Computed values

When Al(C2H5)3 on Al/Co-terminated CoAl(110) in the presence of preadsorbed CO (4.4 × 10¹⁴ cm⁻²) (0.91 nm² cell) is calculated with rev-vdW-DF2 (remark: a bond is so stretched that an adsorbate may be little more than its pieces; a pose with a barely broken bond is lower; an adsorbed state may be short-lived; it may split as it lands), the shortest Al-Co distance (adsorbate Al, surface Co) is 2.41 angstrom, the shortest Al_ads–Al_surf distance is 2.91 angstrom, the shortest C-Co distance (adsorbate C, surface Co) is 2.08 angstrom, the shortest H-Co distance (adsorbate H, surface Co) is 1.79 angstrom, the longest C-C bond length in the adsorbate is 1.54 angstrom and the d_C–H of the adsorbed species is 1.15 angstrom.